DFT results

Task: estimate the r2SCAN+D4 result for a (100) slab of MgZn₂S₂Te (Imm2) (4.0 Å thin film).
Answer: IP 5.56 eV